We ran vdW-DF on SrSnSe2 [Cm] and found that its effective mass of electrons is 0.24 m_0.

When ordered SrSe$_{0.25}$Te$_{0.75}$ [Cmmm, #65] is calculated with r²SCAN+SOC (remark: doubtful), the effective mass of electrons is 0.36 m_0.

When TlHGeF$_6$ [P1, #1] is calculated with r2SCAN, the effective mass of electrons is 0.82 m_0.

When Be$_3$HgS$_3$Se [P3m1, #156] is calculated with MGGAC, the effective mass of electrons is 0.47 m_0.